With G0W0@ωB97X-D3(BJ)//ωB97X-D3(BJ), we obtain for gaseous Cu(OH)(iPr-amd) (name: (N,N'-diisopropylacetamidinato)(hydroxo)copper) (remark: not checked against measurements) an E<sub>B</sub> of occupied level 7 (numbered from the HOMO, degenerate levels grouped) of 10.7 eV, an E<sub>B</sub> of occupied level 8 (numbered from the HOMO, degenerate levels grouped) of 10.7 eV, an E<sub>B</sub> of occupied level 9 (numbered from the HOMO, degenerate levels grouped) of 10.8 eV, an E<sub>B</sub> of occupied level 10 (numbered from the HOMO, degenerate levels grouped) of 11.1 eV, an E<sub>B</sub> of occupied level 11 (numbered from the HOMO, degenerate levels grouped) of 11.3 eV and an E<sub>B</sub> of occupied level 12 (numbered from the HOMO, degenerate levels grouped) of 11.6 eV.
With G0W0@ωB97X-D3(BJ)//ωB97X-D3(BJ), we obtain for gaseous Ti(NH2) (name: amidotitanium) (remark: not checked against measurements) an E<sub>B</sub> of occupied level 7 (numbered from the HOMO, degenerate levels grouped) of 25.0 eV.
Calculations on gaseous Pt(CO)2(PF3) (name: dicarbonyl(trifluorophosphine)platinum) with G0W0@ωB97X-D3(BJ)//ωB97X-D3(BJ) (remark: not checked against measurements) yield an E<sub>B</sub> of occupied level 7 (numbered from the HOMO, degenerate levels grouped) of 16.4 eV, an E<sub>B</sub> of occupied level 8 (numbered from the HOMO, degenerate levels grouped) of 17.1 eV, an E<sub>B</sub> of occupied level 9 (numbered from the HOMO, degenerate levels grouped) of 17.5 eV, an E<sub>B</sub> of occupied level 10 (numbered from the HOMO, degenerate levels grouped) of 18.8 eV, an E<sub>B</sub> of occupied level 11 (numbered from the HOMO, degenerate levels grouped) of 19.4 eV and an E<sub>B</sub> of occupied level 12 (numbered from the HOMO, degenerate levels grouped) of 19.5 eV.
Calculations on gaseous ZrCl4(OMe2) (name: tetrachloro(dimethyl ether)zirconium) with G0W0@ωB97X-D3(BJ)//ωB97X-D3(BJ) (remark: not checked against measurements) yield an E<sub>B</sub> of occupied level 7 (numbered from the HOMO, degenerate levels grouped) of 12.5 eV, an E<sub>B</sub> of occupied level 8 (numbered from the HOMO, degenerate levels grouped) of 12.6 eV, an E<sub>B</sub> of occupied level 9 (numbered from the HOMO, degenerate levels grouped) of 13.0 eV, an E<sub>B</sub> of occupied level 10 (numbered from the HOMO, degenerate levels grouped) of 13.3 eV, an E<sub>B</sub> of occupied level 11 (numbered from the HOMO, degenerate levels grouped) of 14.3 eV and an E<sub>B</sub> of occupied level 12 (numbered from the HOMO, degenerate levels grouped) of 14.9 eV.
Calculations on gaseous B(allyl)Me2 (name: (allyl)dimethylborane) with G0W0@ωB97X-D3(BJ)//ωB97X-D3(BJ) yield an E<sub>B</sub> of occupied level 7 (numbered from the HOMO, degenerate levels grouped) of 14.3 eV, an E<sub>B</sub> of occupied level 8 (numbered from the HOMO, degenerate levels grouped) of 14.7 eV, an E<sub>B</sub> of occupied level 9 (numbered from the HOMO, degenerate levels grouped) of 14.8 eV, an E<sub>B</sub> of occupied level 10 (numbered from the HOMO, degenerate levels grouped) of 15.2 eV, an E<sub>B</sub> of occupied level 11 (numbered from the HOMO, degenerate levels grouped) of 16.0 eV and an E<sub>B</sub> of occupied level 12 (numbered from the HOMO, degenerate levels grouped) of 18.5 eV.
Calculations on gaseous MoH2F (name: fluorodihydridomolybdenum) with G0W0@ωB97X-D3(BJ)//ωB97X-D3(BJ) (remark: not checked against measurements) yield an E<sub>B</sub> of occupied level 7 (numbered from the HOMO, degenerate levels grouped) of 14.7 eV, an E<sub>B</sub> of occupied level 8 (numbered from the HOMO, degenerate levels grouped) of 15.2 eV, an E<sub>B</sub> of occupied level 9 (numbered from the HOMO, degenerate levels grouped) of 15.5 eV and an E<sub>B</sub> of occupied level 10 (numbered from the HOMO, degenerate levels grouped) of 35.4 eV.
Calculations on gaseous CoCp(NCMe) (name: (acetonitrile)(cyclopentadienyl)cobalt) with G0W0@ωB97X-D3(BJ)//ωB97X-D3(BJ) (remark: not checked against measurements; a ground state's spin is unsure) yield an E<sub>B</sub> of occupied level 7 (numbered from the HOMO, degenerate levels grouped) of 9.0 eV, an E<sub>B</sub> of occupied level 8 (numbered from the HOMO, degenerate levels grouped) of 9.2 eV, an E<sub>B</sub> of occupied level 9 (numbered from the HOMO, degenerate levels grouped) of 9.8 eV, an E<sub>B</sub> of occupied level 10 (numbered from the HOMO, degenerate levels grouped) of 10.4 eV, an E<sub>B</sub> of occupied level 11 (numbered from the HOMO, degenerate levels grouped) of 10.4 eV and an E<sub>B</sub> of occupied level 12 (numbered from the HOMO, degenerate levels grouped) of 12.6 eV.
With G0W0@ωB97X-D3(BJ)//ωB97X-D3(BJ), we obtain for gaseous SiCl2(OMe2) (name: dichloro(dimethyl ether)silicon) an E<sub>B</sub> of occupied level 7 (numbered from the HOMO, degenerate levels grouped) of 13.2 eV, an E<sub>B</sub> of occupied level 8 (numbered from the HOMO, degenerate levels grouped) of 14.2 eV, an E<sub>B</sub> of occupied level 9 (numbered from the HOMO, degenerate levels grouped) of 15.0 eV, an E<sub>B</sub> of occupied level 10 (numbered from the HOMO, degenerate levels grouped) of 15.6 eV, an E<sub>B</sub> of occupied level 11 (numbered from the HOMO, degenerate levels grouped) of 15.8 eV and an E<sub>B</sub> of occupied level 12 (numbered from the HOMO, degenerate levels grouped) of 17.8 eV.
Calculations on gaseous AcOEt (name: ethyl acetate) with G0W0@ωB97X-D3(BJ)//ωB97X-D3(BJ) yield an E<sub>B</sub> of occupied level 7 (numbered from the HOMO, degenerate levels grouped) of 14.3 eV, an E<sub>B</sub> of occupied level 8 (numbered from the HOMO, degenerate levels grouped) of 14.8 eV, an E<sub>B</sub> of occupied level 9 (numbered from the HOMO, degenerate levels grouped) of 15.6 eV, an E<sub>B</sub> of occupied level 10 (numbered from the HOMO, degenerate levels grouped) of 16.2 eV, an E<sub>B</sub> of occupied level 11 (numbered from the HOMO, degenerate levels grouped) of 16.9 eV and an E<sub>B</sub> of occupied level 12 (numbered from the HOMO, degenerate levels grouped) of 17.0 eV.
With G0W0@ωB97X-D3(BJ)//ωB97X-D3(BJ), we obtain for gaseous CoCp(C4H6) (name: (butadiene)(cyclopentadienyl)cobalt) (remark: not checked against measurements) an E<sub>B</sub> of occupied level 7 (numbered from the HOMO, degenerate levels grouped) of 9.5 eV, an E<sub>B</sub> of occupied level 8 (numbered from the HOMO, degenerate levels grouped) of 11.3 eV, an E<sub>B</sub> of occupied level 9 (numbered from the HOMO, degenerate levels grouped) of 12.7 eV, an E<sub>B</sub> of occupied level 10 (numbered from the HOMO, degenerate levels grouped) of 12.9 eV, an E<sub>B</sub> of occupied level 11 (numbered from the HOMO, degenerate levels grouped) of 13.1 eV and an E<sub>B</sub> of occupied level 12 (numbered from the HOMO, degenerate levels grouped) of 13.6 eV.
With G0W0@ωB97X-D3(BJ)//ωB97X-D3(BJ), we obtain for gaseous TaFCl3 (name: trichlorofluorotantalum) (remark: not checked against measurements) an E<sub>B</sub> of occupied level 7 (numbered from the HOMO, degenerate levels grouped) of 13.8 eV, an E<sub>B</sub> of occupied level 8 (numbered from the HOMO, degenerate levels grouped) of 14.5 eV, an E<sub>B</sub> of occupied level 9 (numbered from the HOMO, degenerate levels grouped) of 16.0 eV, an E<sub>B</sub> of occupied level 10 (numbered from the HOMO, degenerate levels grouped) of 16.8 eV, an E<sub>B</sub> of occupied level 11 (numbered from the HOMO, degenerate levels grouped) of 25.2 eV and an E<sub>B</sub> of occupied level 12 (numbered from the HOMO, degenerate levels grouped) of 36.4 eV.
With G0W0@ωB97X-D3(BJ)//ωB97X-D3(BJ), we obtain for gaseous CH2SH (name: sulfanylmethyl radical) (remark: not checked against measurements) an E<sub>B</sub> of occupied level 7 (numbered from the HOMO, degenerate levels grouped) of 16.2 eV, an E<sub>B</sub> of occupied level 8 (numbered from the HOMO, degenerate levels grouped) of 20.1 eV, an E<sub>B</sub> of occupied level 9 (numbered from the HOMO, degenerate levels grouped) of 20.9 eV and an E<sub>B</sub> of occupied level 10 (numbered from the HOMO, degenerate levels grouped) of 24.8 eV.
With G0W0@ωB97X-D3(BJ)//ωB97X-D3(BJ), we obtain for gaseous IF3 (name: iodine trifluoride) an E<sub>B</sub> of occupied level 7 (numbered from the HOMO, degenerate levels grouped) of 17.2 eV and an E<sub>B</sub> of occupied level 8 (numbered from the HOMO, degenerate levels grouped) of 18.1 eV.
With G0W0@ωB97X-D3(BJ)//ωB97X-D3(BJ), we obtain for gaseous Hf(OMe)2 (name: dimethoxohafnium) (remark: not checked against measurements) an E<sub>B</sub> of occupied level 7 (numbered from the HOMO, degenerate levels grouped) of 22.1 eV and an E<sub>B</sub> of occupied level 8 (numbered from the HOMO, degenerate levels grouped) of 30.2 eV.
Calculations on gaseous SiCl(OH)2 (name: chlorodihydroxosilicon) with G0W0@ωB97X-D3(BJ)//ωB97X-D3(BJ) (remark: not checked against measurements) yield an E<sub>B</sub> of occupied level 7 (numbered from the HOMO, degenerate levels grouped) of 13.5 eV, an E<sub>B</sub> of occupied level 8 (numbered from the HOMO, degenerate levels grouped) of 14.0 eV, an E<sub>B</sub> of occupied level 9 (numbered from the HOMO, degenerate levels grouped) of 14.4 eV, an E<sub>B</sub> of occupied level 10 (numbered from the HOMO, degenerate levels grouped) of 14.5 eV, an E<sub>B</sub> of occupied level 11 (numbered from the HOMO, degenerate levels grouped) of 15.9 eV and an E<sub>B</sub> of occupied level 12 (numbered from the HOMO, degenerate levels grouped) of 16.3 eV.
With G0W0@ωB97X-D3(BJ)//ωB97X-D3(BJ), we obtain for gaseous Si(NSi2H6) (name: (disilylamido)silicon) (remark: not checked against measurements) an E<sub>B</sub> of occupied level 7 (numbered from the HOMO, degenerate levels grouped) of 13.8 eV, an E<sub>B</sub> of occupied level 8 (numbered from the HOMO, degenerate levels grouped) of 13.9 eV, an E<sub>B</sub> of occupied level 9 (numbered from the HOMO, degenerate levels grouped) of 15.5 eV, an E<sub>B</sub> of occupied level 10 (numbered from the HOMO, degenerate levels grouped) of 15.8 eV, an E<sub>B</sub> of occupied level 11 (numbered from the HOMO, degenerate levels grouped) of 18.1 eV and an E<sub>B</sub> of occupied level 12 (numbered from the HOMO, degenerate levels grouped) of 18.7 eV.